## ordered In0.5Ga0.5N (space group I-42d)
HSE06 results
energy of formation: -0.21 eV per atom

## K4Pb3O8 (space group R-3m)
r2SCAN results
energy of formation: -1.26 eV per atom

## Cu2InBS4 (space group I-42m)
r2SCAN results
energy of formation: -0.52 eV per atom

## BaRh2Si9 (space group C2/c)
r2SCAN results
energy of formation: -0.39 eV per atom

## Mg5V2O10 (space group P21/m), nonmagnetic calculation
r2SCAN+U+rVV10 results
energy of formation: -2.77 eV per atom

## Fe6CoAl (space group P4/mmm)
r2SCAN results
energy of formation: -0.14 eV per atom

## 1T-TiTe2 (space group P-3m1)
r2SCAN+D4 results
energy of formation: -0.83 eV per atom
observed: formation enthalpy -50.9 kcal/mol

## As2Cl (space group C2/m)
r2SCAN+rVV10 results
energy of formation: -0.36 eV per atom